Calculated properties

1. CaCu2O3 in Pmmn: HISS D(E) averaged from about 0.4 eV below to about 0.4 eV above E<sub>F</sub> 0.174 states/eV per atom
2. Mg<sub>2</sub>AuZn<sub>3</sub> in R-3m: PBEsol D(E) averaged from about 0.4 eV below to about 0.4 eV above E<sub>F</sub> 0.251 states/eV per atom
3. RuPt2CuAl8 in P422: HSEsol D(E) averaged from about 0.4 eV below to about 0.4 eV above E<sub>F</sub> 0.345 states/eV per atom
4. Nb6CuAsP in P-6: LDA D(E) averaged from about 0.4 eV below to about 0.4 eV above E<sub>F</sub> 0.769 states/eV per atom
5. 2H-NbSe2 in P63/mmc, Te substituting for Nb, 1 in 8: r2SCAN D(E) averaged from about 0.4 eV below to about 0.4 eV above E<sub>F</sub> 0.561 states/eV per atom
6. CaMgAg<sub>2</sub>Au<sub>3</sub> in C2: HSE06 D(E) averaged from about 0.4 eV below to about 0.4 eV above E<sub>F</sub> 0.291 states/eV per atom, formation energy referenced to the I-4m2 phases of CaMgAg<sub>5</sub> and CaMgAu<sub>5</sub> -40.22 meV/atom
7. ZrTa3C4 in C2/m, W substituting for Ta (site 1 of 2), 8.33% W: r2SCAN D(E) averaged from about 0.4 eV below to about 0.4 eV above E<sub>F</sub> 0.291 states/eV per atom
8. Hf<sub>4</sub>Ti<sub>4</sub>C<sub>5</sub> in R3m, Si at the C position (Si<sub>C</sub>) (site 3 of 3), 1 in 10: TM D(E) averaged from about 0.4 eV below to about 0.4 eV above E<sub>F</sub> 0.485 states/eV per atom
9. Hf<sub>4</sub>BiAsP<sub>2</sub> in P-6m2, Y at the Hf position (Y<sub>Hf</sub>) (3-fold site), 1 in 16: rMS-RPBEl D(E) averaged from about 0.4 eV below to about 0.4 eV above E<sub>F</sub> 0.338 states/eV per atom
10. ScPtPdNi in Pmmm, Fe at the Pd position (Fe<sub>Pd</sub>), 1 in 8: PBEsol D(E) averaged from about 0.4 eV below to about 0.4 eV above E<sub>F</sub> 0.772 states/eV per atom, spin polarization near E<sub>F</sub> -24.48 %, net spin magnetization integrated over the cell 5.822 μ_B, largest single-site spin moment (m<sub>max</sub>) 2.840 μ_B
11. HfZr<sub>2</sub>TaSe<sub>8</sub> in P2/m, Sb at the Se position (Sb<sub>Se</sub>) (site 3 of 4), 1 in 16: LDA D(E) averaged from about 0.4 eV below to about 0.4 eV above E<sub>F</sub> 0.303 states/eV per atom
12. LaPd4Hg in F-43m: LDA (VWN) D(E) averaged from about 0.4 eV below to about 0.4 eV above E<sub>F</sub> 0.430 states/eV per atom
13. NbW3S3Se5 in Pm: rev-vdW-DF2 D(E) averaged from about 0.4 eV below to about 0.4 eV above E<sub>F</sub> 0.266 states/eV per atom
14. Ag<sub>2</sub>PO<sub>4</sub> in Fddd: PBEsol D(E) averaged from about 0.4 eV below to about 0.4 eV above E<sub>F</sub> 0.343 states/eV per atom
15. TbRh3B2 in P6/mmm, Cl substituting for B, 1 in 12: HSEsol D(E) averaged from about 0.4 eV below to about 0.4 eV above E<sub>F</sub> 0.278 states/eV per atom, spin polarization near E<sub>F</sub> 0.59 %, net spin magnetization integrated over the cell 36.78 μ_B, largest single-site spin moment (m<sub>max</sub>) 6.083 μ_B
16. Sr<sub>2</sub>Cu<sub>3</sub>O<sub>5</sub> in Cmmm, N at the O position (N<sub>O</sub>) (site 2 of 3), 1 in 20: LDA D(E) averaged from about 0.4 eV below to about 0.4 eV above E<sub>F</sub> 0.337 states/eV per atom